BEEF-vdW run on W2Ta2S7Te [P3m1, no. 156] finished: electronic density of states near the Fermi level (within about 0.4 eV) = 0.364 states/eV per atom
r2SCAN+rVV10 run on Co21Mn2B6 [Fm-3m, no. 225] finished: electronic density of states near the Fermi level (within about 0.4 eV) = 0.932 states/eV per atom, spin polarization around the Fermi energy = -53.73 %, max. atomic spin moment ms = 3.542 Bohr magnetons
GGA-PBEsol run on Nb3Ti5C2N6 [Pm, no. 6], tin-for-niobium substitution (SnNb) (next to 1 C and 5 N), site fraction 1/6 finished: electronic density of states near the Fermi level (within about 0.4 eV) = 0.417 states/eV per atom
r²SCAN run on B2 CuPd [Pm-3m, no. 221], magnesium-for-palladium substitution (MgPd), Mg doping level: 12.5% finished: electronic density of states near the Fermi level (within about 0.4 eV) = 0.324 states/eV per atom
GGA-PBEsol run on GaCoFeZr [F-43m, no. 216], neutral gallium vacancy (VGa), periodic cell with 32 atoms finished: average outward movement of the atoms coordinating the defect site = 0.034 Å, largest displacement of a host atom = 0.050 Å
EAM (force field) run on AuCu5 [P-62m], (10-10) surface, 3.9 Å film finished: E_surf = 1.61 J/m2
N12 run on Pd4Pt5Rh(110) slab [P4/mmm, no. 123], slab thickness = 7.8 Å (remark: doubtful: it includes the strain energy of another functional's geometry) finished: E_surf = 1.96 J/m2
PET-OMAD-S (machine-learned potential) run on Sc3PdPt2Sn3 [P-62m] finished: Hill shear modulus = 52.78 GPa, Young's modulus (Voigt–Reuss–Hill average) = 138.2 GPa, elastic tensor component C11 = 207.6 GPa, elastic tensor component C12 = 88.44 GPa, elastic tensor component C13 = 98.20 GPa, elastic tensor component C33 = 128.8 GPa
AM05 run on ZnGeO3 [Pnma, no. 62], phosphorus-for-zinc substitution (PZn), P doping level: 25% (remark: doubtful: the moment doesn't fit the electron count, so bands are partly filled on this k-mesh) finished: net magnetic moment of the simulation cell (spin only) = 0.800 Bohr magnetons, max. atomic spin moment ms = 0.224 Bohr magnetons
vdW-DF-C09 run on LiNbO3-type TiMgO3, hydrogen-for-oxygen substitution (HO), site fraction 1/24 (remark: doubtful: it includes the strain energy of another functional's geometry) finished: energy of substitution = 5.54 eV
r²SCAN run on Ir4FeRu4(101) slab [I4/mmm, no. 139], slab thickness = 3.4 Å finished: electronic density of states near the Fermi level (within about 0.2 eV) = 1.094 states/eV per atom, spin polarization around the Fermi energy = -2.82 %, max. atomic spin moment ms = 3.241 Bohr magnetons
rVV10 run on NbSe5 [Cmcm] finished: cell volume per atom = 25.8 Å3/atom
EAM (force field) run on Al2CuNi [Fm-3m, no. 225] finished: wavenumber of the lowest-lying optical phonon at the Brillouin zone centre (negative if imaginary) = 152.3 cm^-1
GGA-PBEsol run on NaGeP(11-20) slab [P6_3mc, no. 186], slab thickness = 10.9 Å finished: E_vac − E_VBM = 3.68 eV
GGA-PBEsol run on Ni3IrSi4 [R3, no. 146], neutral iridium vacancy (VIr), periodic cell with 32 atoms finished: electronic density of states near the Fermi level (within about 0.4 eV) = 0.368 states/eV per atom
HSE12s run on NiPt2Co3Fe2 [C2, no. 5], silver-for-nickel substitution (AgNi), site fraction 1/4 (remark: doubtful: the cells may be in different spin or electronic states, so their differences needn't come from the stated change) finished: electronic density of states near the Fermi level (within about 0.4 eV) = 0.287 states/eV per atom, spin polarization around the Fermi energy = -29.18 %, net magnetic moment of the simulation cell (spin only) = 56.55 Bohr magnetons, max. atomic spin moment ms = 3.545 Bohr magnetons